First-principles data

When a (111)-oriented surface of cobalt [Fm-3m, #225] (6.0-Å-thick slab) is calculated with DFT (PBEsol), the net magnetic moment μ is 1.65 μ_B/atom.
We ran r2SCAN+SOC on the neutral Zr vacancy ($\mathrm{V_{Zr}}$) in Mg$_{2}$Hf$_{2}$Zr [I4/mmm, #139] (25-atom host supercell) and found that its mean density of states in a window of roughly ±0.4 eV centred on E$_{F}$ is 0.802 states/eV per atom.
When a neutral Sc-on-Ru antisite in K2ScRuO6 [Fm-3m] (40-atom cell) is calculated with DFT-LDA, the mean density of states in a window of roughly ±0.4 eV centred on E$_{F}$ is 0.505 states/eV per atom.
When the neutral Ca vacancy ($\mathrm{V_{Ca}}$) (site 2 of 2) in Ca$_{3}$Pd$_{4}$Al$_{4}$ [I-42m, #121] (vs. pure elements, 33 atoms/cell) is calculated with r2SCAN meta-GGA, the E$_{form}$ is 2.73 eV.
When a (10-10)-oriented surface of CaPtSn [P-62m, #189] (19.1-Å-thick slab) is calculated with SG4, the workfunction is 2.95 eV.
We ran HSE06 hybrid DFT on Cd-site Hg ($\mathrm{Hg_{Cd}}$) (3-fold site) in NaCd$_{4}$As$_{3}$ [R-3m, #166] (1/16 substitution) and found that its mean density of states in a window of roughly ±0.4 eV centred on E$_{F}$ is 0.040 states/eV per atom.
When the neutral Nb vacancy ($\mathrm{V_{Nb}}$) (12-fold site) in Nb$_{4}$Ru$_{5}$Ir [P-1, #2] (vs. pure elements, 30 atoms/cell) is calculated with PET-OMAD-S (machine-learned potential), the E$_{form}$ is 3.18 eV.
When O-site C ($\mathrm{C_{O}}$) (site 3 of 8) in silica [P1, #1] (1/32 substitution) is calculated with DFT-LDA, the net magnetic moment of the simulation cell (spin only) is 2 μB and the largest single-site spin moment (m$_{max}$) is 0.558 μB.
We ran HSE06+D3(BJ) on Ta-site Ca ($\mathrm{Ca_{Ta}}$) (13-fold site) in Ta$_{2}$Se [P4/nmm, #129] (1/16 substitution) (remark: doubtful: it includes the strain energy of another functional's geometry) and found that its energy of substitution is -0.46 eV.
We ran HSE06 hybrid DFT on Pd-site Li ($\mathrm{Li_{Pd}}$) (site 3 of 6) in CoPd [P3m1, #156] (16.7% Li-doped) (remark: doubtful: the cells may be in different spin or electronic states, so their differences needn't come from the stated change) and found that its mean density of states in a window of roughly ±0.4 eV centred on E$_{F}$ is 0.370 states/eV per atom, its spin polarisation near the Fermi level is -34.87 % and its net magnetic moment of the simulation cell (spin only) is 13.61 μB.
We ran TM on Mo substituting for Au in B11 TiAu [P4/nmm] (1 in 16) (remark: doubtful: it includes the strain energy of another functional's geometry) and found that its energy of substitution is 2.05 eV.
When a (100)-oriented surface of Y$_{2}$ZrCo$_{2}$ [Immm, #71] (7.5-Å-thick slab) is calculated with DFT (PBEsol), the mean density of states in a window of roughly ±0.2 eV centred on E$_{F}$ is 1.057 states/eV per atom.
We ran r2SCAN meta-GGA on Ba substituting for K (site 2 of 3) in K3WO3F3 [R3] (1 in 12) (remark: doubtful) and found that its energy of substitution is -0.18 eV.
We ran PBE0@PBE on Bi2Sb2STe5 [Cm] and found that its calculated band-gap energy is 0.95 eV.
We ran LAK on Mg$_{2}$Zn$_{2}$SiGeO$_{8}$ [Cm, #8] (remark: doubtful: it includes the strain energy of another functional's geometry) and found that its enthalpy of mixing ΔH$_{mix}$ from the Cm end members MgZnSiO$_{4}$ and MgZnGeO$_{4}$ is 3.797 meV per atom.
We ran vdW-DF-C09 on Hf2ScRh2In3 [Ama2] (remark: doubtful: it includes the strain energy of another functional's geometry) and found that its ΔE$_{f}$ is -0.61 eV per atom.
We ran HSE06 hybrid DFT on a (110)-oriented surface of CaMg$_{2}$Y$_{3}$ [P4/mmm, #123] (7.9-Å-thick slab) and found that its workfunction is 3.26 eV.
When the neutral Mo vacancy ($\mathrm{V_{Mo}}$) in Ta$_{2}$WMo [F-43m, #216] (32-atom host supercell) is calculated with HSEsol, the mean density of states in a window of roughly ±0.4 eV centred on E$_{F}$ is 0.679 states/eV per atom.
We ran HSE06 hybrid DFT on La-site Y ($\mathrm{Y_{La}}$) (12-fold site) in La$_{5}$Cu$_{2}$Bi [I4/mcm, #140] (1/20 substitution) (remark: doubtful: the cells may differ in a second way, such as a distortion that only some of them made, so their differences needn't come from the stated change) and found that its mean density of states in a window of roughly ±0.4 eV centred on E$_{F}$ is 0.839 states/eV per atom.
We ran HSE06 hybrid DFT on avogadrite (potassium tetrafluoroborate) and found that its calculated smallest direct gap is 10.30 eV.
We ran DFT (PBEsol) on a (010)-oriented surface of NbV$_{2}$W$_{3}$Mo$_{6}$ [Cmmm, #65] (14.0-Å-thick slab) and found that its mean density of states in a window of roughly ±0.2 eV centred on E$_{F}$ is 0.845 states/eV per atom.
We ran r2SCAN+SOC on BaCa3Al8 [R3m] and found that its mean density of states in a window of roughly ±0.4 eV centred on E$_{F}$ is 0.476 states/eV per atom.
We ran DFT (PBEsol) on a (100)-oriented surface of Hf$_{2}$N$_{2}$O [C2/m, #12] (11.1-Å-thick slab) and found that its ionization potential (IP) is 4.78 eV.
We ran WC on a neutral H interstitial defect ($\mathrm{H_{i}}$) in In$_{7}$GaSb$_{8}$ [Pmm2, #25] (vs. pure elements, 32 atoms/cell) (remark: doubtful: it includes the strain energy of another functional's geometry) and found that its E$_{form}$ is 0.93 eV.